compound & symmetry & case & theory & remark & result \\
\hline
LaNi2Si & Pmmn & - & DFT-PBEsol & - & mean density of states in a window of roughly ±0.2 eV centred on EF 0.931 states/eV per atom \\
AgAuS2 & C2/m & - & r²SCAN+D3(BJ) & - & a 7.523 Å; b lattice parameter 3.521 Å; length of lattice vector c 6.600 Å; D_calc 7.659 g cm⁻³; mean distance to the closest neighbouring atom 2.393 Å; lattice angle β of the conventional cell 113.8 deg \\
MnGe & P2_13 & - & HISS & doubtful & average volume per atom 17.2 A^3/atom \\
TaRh & Cmcm & - & DFT-r2SCAN & - & mean density of states in a window of roughly ±0.2 eV centred on EF 0.671 states/eV per atom; average band velocity magnitude at EF 3.882 10⁵ m/s; intraband plasma frequency ωp (isotropic average) 4.530 eV; ρ0λ averaged over transport directions 11.61 10⁻¹⁶ Ω m²; total energy with respect to the P4/mmm structure 18.77 meV atom⁻¹ \\
Pb3Sn2ZnTe6 & C2/m & - & DFT-r2SCAN & - & calculated bandgap energy 0.30 eV \\
HfTe2 & P63mc & +1% biaxial strain in the (0001) plane & optB88-vdW & without LO-TO splitting & top zone-centre optical mode 173 cm^-1 \\
Cu2CaGeTe4 & I-42m & (100) biaxial strain, ε∥ = -2.4%, ε⊥ = 0 & DFT-PBEsol & - & lowest zone-center optical phonon frequency (negative if imaginary) -29.57 cm^-1 \\
Mg2TiSnO6 & R3 & - & rigid-ion Morse (force field) & - & single-crystal elastic constant C44 54.86 GPa; highest zone-center phonon frequency of the computed cell 772.4 cm^-1; νH 0.296; longitudinal sound speed in the polycrystalline material 7.359 km/s; speed of sound (shear waves, polycrystal) 3.963 km/s; Debye temperature from elastic wave velocities 592.2 K \\
HfZr2As4 & I-42d & - & r²SCAN+SOC & - & formation enthalpy -1.02 eV per atom \\
PbFCl-type ZrOS & - & - & DFT-r2SCAN & without LO-TO splitting & top zone-centre optical mode 571 cm^-1 \\
Y3CuZrS7 & P63mc & - & mBEEF & doubtful: it includes the strain energy of another functional's geometry & formation enthalpy -1.88 eV per atom \\
LaMo2Si2C & P4/mmm & - & DFT-HSE06 & - & calculated bandgap energy 0.00 eV \\
Nb2Co3Cu & R-3m & - & HSEsol & - & calculated bandgap energy 0.00 eV \\
MgSbSe2Br & C2/m & - & PET-OMat-S (machine-learned potential) & without LO-TO splitting & top zone-centre optical mode 265 cm^-1 \\
CsCaP & P4/nmm & +0.5% equibiaxial strain in (001) & r²SCAN+D4 & - & static relative permittivity 11.5 \\
TaVMn4Ga2 & I4/mmm & - & MACE-MPA-0 (machine-learned potential) & - & lowest zone-center optical phonon frequency (negative if imaginary) 119.5 cm^-1 \\
ScCoC2 & P4/nmm & - & DFT-PBEsol & - & phonon-induced electrical resistivity parallel to the basal plane at 300 K 16.44 micro-ohm cm; c-axis electron-phonon resistivity at 300 K 8.454 micro-ohm cm; λep 0.111; electronic mean free path ℓ at 300 K 25.40 nm \\
Mn2PtGe & P4/mmm & -2.4% uniaxial strain along [100] & HSE12 & - & average volume per atom 15.6 A^3/atom \\
Ir3In & I4/mmm & - & DFT-HSE06 & doubtful: it includes the strain energy of another functional's geometry & formation enthalpy -0.01 eV per atom \\
CaCuAsN & P4/nmm & - & DFT-r2SCAN & - & formation enthalpy -0.60 eV per atom \\
MgCd2HgS4 & Pm & +2.4% uniaxial strain along [001] & DFT (LDA) & - & ΔE vs. the undeformed cell 2.039 meV atom⁻¹; stress along the uniaxial loading direction (positive for tension) 1.181 GPa \\
VSi & P2_13 & - & HSE12s & - & lowest zone-center optical phonon frequency (negative if imaginary) 159.8 cm^-1 \\
Pd5Ag3 & Cmmm & - & DFT-PBEsol & - & average volume per atom 15.3 A^3/atom \\
Rb2I2BrCl & Cm & periodic 1/1 multilayer & DFT-PBEsol & doubtful & hole eff. mass (directional harmonic avg.) 2.172 mₑ \\